DFT results

With LAK + Boltzmann transport with a constant mean free path, we obtain for MoSi2-type Zr2Pd (space group I4/mmm) (geometry optimized at the r²SCAN level) (remark: the same calculation in r2SCAN missed its lab check) a 295 K Hall concentration (unsigned, from the mean Hall coefficient) of 4.41 ×10²² cm⁻³ and a Hall mobility per nanometre of carrier mean free path (T = 295 K) of 1.09 cm²/(V s).
Calculations on TaB (space group Cmcm) (relaxed using the r2SCAN functional, c the shortest axis and b the longest) with r2SCAN + Boltzmann transport with a constant mean free path (remark: this method missed its lab check) yield a 295 K Hall concentration (unsigned, from the mean Hall coefficient) of 0.999 ×10²² cm⁻³ and a Hall mobility per nanometre of carrier mean free path (T = 295 K) of 4.30 cm²/(V s).
Calculations on KAu3Sn3 (space group Pmmn) (r2SCAN structure, axes a < b < c) with LAK + Boltzmann transport with a constant mean free path (remark: the same calculation in r2SCAN missed its lab check) yield a 295 K Hall concentration (unsigned, from the mean Hall coefficient) of 4.82 ×10²² cm⁻³ and a Hall mobility per nanometre of carrier mean free path (T = 295 K) of 0.627 cm²/(V s).
Calculations on Ti5Si3 (space group P63/mcm) (r2SCAN structure) with LAK + Boltzmann transport with a constant mean free path (remark: the same calculation in r2SCAN missed its lab check) yield a 295 K Hall concentration (unsigned, from the mean Hall coefficient) of 10.6 ×10²² cm⁻³ and a Hall mobility per nanometre of carrier mean free path (T = 295 K) of 0.267 cm²/(V s).
With PBEsol + Boltzmann transport with a constant mean free path, we obtain for LiAg2Al (space group Fm-3m) (geometry optimized at the r²SCAN level) (remark: the same calculation in r2SCAN missed its lab check) a 295 K Hall concentration (unsigned, from the mean Hall coefficient) of 10.5 ×10²² cm⁻³ and a Hall mobility per nanometre of carrier mean free path (T = 295 K) of 0.680 cm²/(V s).
With PBEsol + Boltzmann transport with a constant mean free path, we obtain for Zr3Au2Al (space group Fd-3m) (geometry optimized at the r²SCAN level) (remark: the same calculation in r2SCAN missed its lab check) a 295 K Hall concentration (unsigned, from the mean Hall coefficient) of 1.30 ×10²² cm⁻³ and a Hall mobility per nanometre of carrier mean free path (T = 295 K) of 1.66 cm²/(V s).
Calculations on LuNiGe (space group Pnma) (r2SCAN-relaxed structure, b < a < c) with r2SCAN + Boltzmann transport with a constant mean free path (remark: this method missed its lab check; so anisotropic that a polycrystal's value can lie far from the mean) yield a 295 K Hall concentration (unsigned, from the mean Hall coefficient) of 2.40 ×10²² cm⁻³ and a Hall mobility per nanometre of carrier mean free path (T = 295 K) of 1.62 cm²/(V s).
Calculations on RhBi3 (space group Pnma) (r2SCAN-relaxed structure, b < a < c) with PBEsol + Boltzmann transport with a constant mean free path (remark: the same calculation in r2SCAN missed its lab check; without dispersion, so weakly bound layers or chains may lie too far apart; the mean Hall coefficient's sign depends on the scattering that is assumed; so anisotropic that a polycrystal's value can lie far from the mean) yield a 295 K Hall concentration (unsigned, from the mean Hall coefficient) of 2.46 ×10²² cm⁻³ and a Hall mobility per nanometre of carrier mean free path (T = 295 K) of 1.14 cm²/(V s).
With PBEsol + Boltzmann transport with a constant mean free path, we obtain for Ca3Ag8 (space group Im-3m) (r2SCAN structure) (remark: the same calculation in r2SCAN missed its lab check) a 295 K Hall concentration (unsigned, from the mean Hall coefficient) of 1.49 ×10²² cm⁻³ and a Hall mobility per nanometre of carrier mean free path (T = 295 K) of 1.96 cm²/(V s).
With PBEsol + Boltzmann transport with a constant mean free path, we obtain for TaIrSi (space group Pnma) (r2SCAN-relaxed structure, b < a < c) (remark: the same calculation in r2SCAN missed its lab check) a 295 K Hall concentration (unsigned, from the mean Hall coefficient) of 3.09 ×10²² cm⁻³ and a Hall mobility per nanometre of carrier mean free path (T = 295 K) of 0.452 cm²/(V s).
Calculations on SrIn (space group Fdd2) (r2SCAN structure, axes c < a < b) with PBEsol + Boltzmann transport with a constant mean free path (remark: the same calculation in r2SCAN missed its lab check; so anisotropic that a polycrystal's value can lie far from the mean) yield a 295 K Hall concentration (unsigned, from the mean Hall coefficient) of 0.289 ×10²² cm⁻³ and a Hall mobility per nanometre of carrier mean free path (T = 295 K) of 2.79 cm²/(V s).
Calculations on In4PbBi3 (space group I4/mcm) (r2SCAN structure) with PBEsol + Boltzmann transport with a constant mean free path (remark: the same calculation in r2SCAN missed its lab check; without dispersion, so weakly bound layers or chains may lie too far apart; so anisotropic that a polycrystal's value can lie far from the mean) yield a 295 K Hall concentration (unsigned, from the mean Hall coefficient) of 0.892 ×10²² cm⁻³ and a Hall mobility per nanometre of carrier mean free path (T = 295 K) of 3.09 cm²/(V s).
Calculations on Zr2Al (space group I4/mcm) (geometry optimized at the r²SCAN level) with LAK + Boltzmann transport with a constant mean free path (remark: the same calculation in r2SCAN missed its lab check) yield a 295 K Hall concentration (unsigned, from the mean Hall coefficient) of 6.15 ×10²² cm⁻³ and a Hall mobility per nanometre of carrier mean free path (T = 295 K) of 0.747 cm²/(V s).
Calculations on ScAlGe (space group Cmcm) (r2SCAN-optimized geometry with lattice parameters a < c < b) with r2SCAN+SOC + Boltzmann transport with a constant mean free path (remark: the same calculation in r2SCAN missed its lab check) yield a 295 K Hall concentration (unsigned, from the mean Hall coefficient) of 1.75 ×10²² cm⁻³ and a Hall mobility per nanometre of carrier mean free path (T = 295 K) of 1.82 cm²/(V s).
With r2SCAN + Boltzmann transport with a constant mean free path, we obtain for NaTl (space group Fd-3m) (geometry optimized at the r²SCAN level) (remark: this method missed its lab check; the lattice has imaginary phonons at 295 K in one or more functionals) a 295 K Hall concentration (unsigned, from the mean Hall coefficient) of 0.724 ×10²² cm⁻³ and a Hall mobility per nanometre of carrier mean free path (T = 295 K) of 2.97 cm²/(V s).
With r2SCAN+SOC + Boltzmann transport with a constant mean free path, we obtain for Hf2Be17 (space group R-3m) (r2SCAN structure) (remark: the same calculation in r2SCAN missed its lab check) a 295 K Hall concentration (unsigned, from the mean Hall coefficient) of 2.15 ×10²² cm⁻³ and a Hall mobility per nanometre of carrier mean free path (T = 295 K) of 1.58 cm²/(V s).
With HSE06 + Boltzmann transport with a constant mean free path, we obtain for La2Rh2In (space group P4/mbm) (geometry optimized at the r²SCAN level) (remark: the same calculation in r2SCAN missed its lab check) a 295 K Hall concentration (unsigned, from the mean Hall coefficient) of 2.19 ×10²² cm⁻³ and a Hall mobility per nanometre of carrier mean free path (T = 295 K) of 1.25 cm²/(V s).
Calculations on Zr2SbP (space group P63/mmc) (r2SCAN structure) with LAK + Boltzmann transport with a constant mean free path (remark: the same calculation in r2SCAN missed its lab check) yield a 295 K Hall concentration (unsigned, from the mean Hall coefficient) of 0.525 ×10²² cm⁻³ and a Hall mobility per nanometre of carrier mean free path (T = 295 K) of 3.10 cm²/(V s).
Calculations on BaAg2 (space group P6/mmm) (geometry optimized at the r²SCAN level) with HSE06 + Boltzmann transport with a constant mean free path (remark: the same calculation in r2SCAN missed its lab check) yield a 295 K Hall concentration (unsigned, from the mean Hall coefficient) of 0.851 ×10²² cm⁻³ and a Hall mobility per nanometre of carrier mean free path (T = 295 K) of 3.32 cm²/(V s).
With r2SCAN + Boltzmann transport with a constant mean free path, we obtain for AuCd3 (space group P63cm) (r2SCAN structure) (remark: this method missed its lab check; the bands' parts of the mean Hall coefficient nearly cancel, so unequal scattering could change even its sign) a 295 K Hall concentration (unsigned, from the mean Hall coefficient) of 4.56 ×10²² cm⁻³ and a Hall mobility per nanometre of carrier mean free path (T = 295 K) of 0.860 cm²/(V s).
Calculations on LaCu2Si2 (space group I4/mmm) (geometry optimized at the r²SCAN level) with PBEsol + Boltzmann transport with a constant mean free path (remark: the same calculation in r2SCAN missed its lab check) yield a 295 K Hall concentration (unsigned, from the mean Hall coefficient) of 1.86 ×10²² cm⁻³ and a Hall mobility per nanometre of carrier mean free path (T = 295 K) of 2.22 cm²/(V s).
With HSE06 + Boltzmann transport with a constant mean free path, we obtain for IrGe (space group Pnma) (r2SCAN structure, axes b < a < c) (remark: the same calculation in r2SCAN missed its lab check; so anisotropic that a polycrystal's value can lie far from the mean) a 295 K Hall concentration (unsigned, from the mean Hall coefficient) of 3.63 ×10²² cm⁻³ and a Hall mobility per nanometre of carrier mean free path (T = 295 K) of 1.49 cm²/(V s).
With PBEsol + Boltzmann transport with a constant mean free path, we obtain for HfNiSi (space group Pnma) (r2SCAN-relaxed structure, b < a < c) (remark: the same calculation in r2SCAN missed its lab check) a 295 K Hall concentration (unsigned, from the mean Hall coefficient) of 0.203 ×10²² cm⁻³ and a Hall mobility per nanometre of carrier mean free path (T = 295 K) of 3.10 cm²/(V s).
Calculations on Lu2ReC2 (space group Pnma) (r2SCAN structure, axes b < a < c) with LAK + Boltzmann transport with a constant mean free path (remark: the same calculation in r2SCAN missed its lab check) yield a 295 K Hall concentration (unsigned, from the mean Hall coefficient) of 1.65 ×10²² cm⁻³ and a Hall mobility per nanometre of carrier mean free path (T = 295 K) of 1.53 cm²/(V s).